First-principles data

When Te incorporated on the Br sublattice (TeBr) (4-fold site) in caesium tribromide (CsBr3) in Pnma (1 out of 24) is calculated with PBEsol, the net spin moment of the cell is 1 μB and the largest spin moment on one atom is 0.332 μB.
We ran PBEsol on substitutional Ag (AgS) in elemental sulfur (S) in P3221 (1 out of 54) and found that its net spin moment of the cell is 1 μB and its largest spin moment on one atom is 0.135 μB.
When a neutral Sr antisite on the Cs site (SrCs) in Cs2SrMgBi2 in P-4m2 (calculated in a cell of 24 atoms) is calculated with LDA (remark: doubtful), the net spin moment of the cell is 0.000 μB and the largest spin moment on one atom is 0.000 μB.
We ran PBEsol on Sn incorporated on the As sublattice (SnAs) in CoAsO4 in Pnc2 (1 out of 4) and found that its net spin moment of the cell is 1 μB and its largest spin moment on one atom is 0.296 μB.
We ran r2SCAN+rVV10 on Pb incorporated on the In sublattice (PbIn) in In2GaAl4P7 in Imm2 (1 out of 4) (remark: doubtful) and found that its net spin moment of the cell is 0.333 μB and its largest spin moment on one atom is 0.049 μB.
We ran WC on Al incorporated on the Ni sublattice (AlNi) (6-fold site) in ScNi5 in P6/mmm (10% Al doping) (remark: doubtful) and found that its net spin moment of the cell is 0.000 μB.
When Ag incorporated on the Fe sublattice (AgFe) (next to 8 Fe) in D03-ordered triiron aluminide (1 out of 24) is calculated with PBEsol (remark: doubtful), the net spin moment of the cell is 44.3 μB.
When Mn incorporated on the Ti sublattice (MnTi) in TiNb2Al2 in P4/mbm (1 out of 6) is calculated with HSE06 (remark: doubtful), the net spin moment of the cell is 2.887 μB.